{"formula": "gallium(III) antimonide", "sg": "P4/mmm", "case": "lattice fixed to that of AlSb", "xc": "MACE-MPA-0 (machine-learned potential)", "lowest optical phonon frequency at Γ (imaginary shown as negative) [cm^-1]": 58.87}
{"formula": "MnZrBa2O6", "sg": "P4/mmm", "xc": "PET-OMat-S (machine-learned potential)", "lowest optical phonon frequency at Γ (imaginary shown as negative) [cm^-1]": 88.81}
{"formula": "CuGa5Se8", "sg": "F-43m", "xc": "PBEsol", "lowest optical phonon frequency at Γ (imaginary shown as negative) [cm^-1]": 41.19}
{"formula": "Zn3CdS3Te", "sg": "P3m1", "xc": "r²SCAN", "lowest optical phonon frequency at Γ (imaginary shown as negative) [cm^-1]": 37.67}